Computed values

## AsIn$_{3}$Se$_{2}$Te in Cm, positive charge carriers (holes)
HSE06 + SOC results
Seebeck coefficient S at T = 900 K and doping concentration 1e+18 cm⁻³: 648 μV/K
Seebeck coefficient S at T = 900 K and doping concentration 1e+19 cm⁻³: 459 μV/K
Seebeck coefficient S at T = 900 K and doping concentration 1e+20 cm⁻³: 264 μV/K
Seebeck coefficient S at T = 900 K and doping concentration 1e+21 cm⁻³: 85 μV/K

## BiSTe in C2/m, positive charge carriers (holes)
HSE06 + SOC results
Seebeck coefficient S at T = 900 K and doping concentration 1e+18 cm⁻³: -140 μV/K
Seebeck coefficient S at T = 900 K and doping concentration 1e+19 cm⁻³: -134 μV/K
Seebeck coefficient S at T = 900 K and doping concentration 1e+20 cm⁻³: -47 μV/K
Seebeck coefficient S at T = 900 K and doping concentration 1e+21 cm⁻³: 68 μV/K

## BiAlTeO6 in P-31c, electrons
HSE06 + SOC results
Seebeck coefficient S at T = 900 K and doping concentration 1e+18 cm⁻³: -603 μV/K
Seebeck coefficient S at T = 900 K and doping concentration 1e+19 cm⁻³: -407 μV/K
Seebeck coefficient S at T = 900 K and doping concentration 1e+20 cm⁻³: -230 μV/K
Seebeck coefficient S at T = 900 K and doping concentration 1e+21 cm⁻³: -103 μV/K

## B$_{12}$ClH$_{12}$Rb$_{3}$ in R$\bar{3}$m, positive charge carriers (holes)
r2SCAN + SOC results
remark: The holes are so heavy that they may hop rather than move in bands, which the calculation assumes
Seebeck coefficient S at T = 900 K and doping concentration 1e+18 cm⁻³: 833 μV/K
Seebeck coefficient S at T = 900 K and doping concentration 1e+19 cm⁻³: 634 μV/K
Seebeck coefficient S at T = 900 K and doping concentration 1e+20 cm⁻³: 436 μV/K
Seebeck coefficient S at T = 900 K and doping concentration 1e+21 cm⁻³: 236 μV/K

## ordered MgSe$_{0.75}$S$_{0.25}$ in R3m, conduction-band electrons
HSE06 + SOC results
Seebeck coefficient S at T = 900 K and doping concentration 1e+18 cm⁻³: -449 μV/K
Seebeck coefficient S at T = 900 K and doping concentration 1e+19 cm⁻³: -256 μV/K
Seebeck coefficient S at T = 900 K and doping concentration 1e+20 cm⁻³: -106 μV/K

## O$_{3}$SY$_{3}$ in R$\bar{3}$, conduction-band electrons
r2SCAN + SOC results
remark: The undoped crystal's own electrons and holes change the coefficient by 10 μV/K or more up to 10¹⁸ per cm³ at 900 K, and the second set's often at heavier doping and lower temperature too. Those values hang on the gap, and on giving electrons and holes the same relaxation time. r2SCAN usually makes a gap too narrow. HSE06 gives these bands a gap of 1.39 eV
Seebeck coefficient S at T = 900 K and doping concentration 1e+18 cm⁻³: -485 μV/K
Seebeck coefficient S at T = 900 K and doping concentration 1e+19 cm⁻³: -443 μV/K
Seebeck coefficient S at T = 900 K and doping concentration 1e+20 cm⁻³: -258 μV/K
Seebeck coefficient S at T = 900 K and doping concentration 1e+21 cm⁻³: -100 μV/K

## BaSr$_{5}$Te$_{6}$ (barium strontium telluride) in C2/m, conduction-band electrons
r2SCAN + SOC results
Seebeck coefficient S at T = 900 K and doping concentration 1e+18 cm⁻³: -624 μV/K
Seebeck coefficient S at T = 900 K and doping concentration 1e+19 cm⁻³: -426 μV/K
Seebeck coefficient S at T = 900 K and doping concentration 1e+20 cm⁻³: -233 μV/K
Seebeck coefficient S at T = 900 K and doping concentration 1e+21 cm⁻³: -79 μV/K

## AsMgPSn in Cc, conduction-band electrons
r2SCAN + SOC results
Seebeck coefficient S at T = 900 K and doping concentration 1e+18 cm⁻³: -477 μV/K
Seebeck coefficient S at T = 900 K and doping concentration 1e+19 cm⁻³: -300 μV/K
Seebeck coefficient S at T = 900 K and doping concentration 1e+20 cm⁻³: -208 μV/K
Seebeck coefficient S at T = 900 K and doping concentration 1e+21 cm⁻³: -138 μV/K

## Li$_{2}$CuAs (lithium copper arsenide) in P6$_{3}$/mmc, conduction-band electrons
HSE06 + SOC results
Seebeck coefficient S at T = 900 K and doping concentration 1e+18 cm⁻³: 45 μV/K
Seebeck coefficient S at T = 900 K and doping concentration 1e+19 cm⁻³: 44 μV/K
Seebeck coefficient S at T = 900 K and doping concentration 1e+20 cm⁻³: 30 μV/K
Seebeck coefficient S at T = 900 K and doping concentration 1e+21 cm⁻³: -36 μV/K

## yttrium tribromide (YBr$_{3}$) in R$\bar{3}$, positive charge carriers (holes)
HSE06 + SOC results
Seebeck coefficient S at T = 900 K and doping concentration 1e+18 cm⁻³: 715 μV/K
Seebeck coefficient S at T = 900 K and doping concentration 1e+19 cm⁻³: 517 μV/K
Seebeck coefficient S at T = 900 K and doping concentration 1e+20 cm⁻³: 322 μV/K
Seebeck coefficient S at T = 900 K and doping concentration 1e+21 cm⁻³: 146 μV/K

## AlAsS$_{3}$ in C2/m, positive charge carriers (holes)
HSE06 + SOC results
Seebeck coefficient S at T = 900 K and doping concentration 1e+18 cm⁻³: 741 μV/K
Seebeck coefficient S at T = 900 K and doping concentration 1e+19 cm⁻³: 542 μV/K
Seebeck coefficient S at T = 900 K and doping concentration 1e+20 cm⁻³: 344 μV/K
Seebeck coefficient S at T = 900 K and doping concentration 1e+21 cm⁻³: 150 μV/K

## BiNbO4 in C2/c, holes
HSE06 + SOC results
Seebeck coefficient S at T = 900 K and doping concentration 1e+18 cm⁻³: 730 μV/K
Seebeck coefficient S at T = 900 K and doping concentration 1e+19 cm⁻³: 532 μV/K
Seebeck coefficient S at T = 900 K and doping concentration 1e+20 cm⁻³: 335 μV/K
Seebeck coefficient S at T = 900 K and doping concentration 1e+21 cm⁻³: 147 μV/K